* TiZnN<sub>2</sub> (Pmc2<sub>1</sub>): r2SCAN shear modulus G 61 GPa, modulus of elasticity in tension 164 GPa